Computed values

## diffusion of the interstitial H along the Σ9 (221)[1-10] symmetric tilt grain boundary in fluorite CoSi2
PBEsol results
remark: not checked against measurements
segregation energy from the same defect in bulk CoSi2 (negative if bound): -0.68 eV